First-principles data

| crystal | symmetry | theory | principal refractive index at 589 nm (axis inclined 20° to c) | refractive index at 589 nm for light polarized along b | principal refractive index at 589 nm (43° from a) |
|---|---|---|---|---|---|
| BaAgAsS₃ | C2/m, no. 12 | r2SCAN+rVV10 shifted to the HSE06 gap | 2.69 | 2.78 | 2.99 |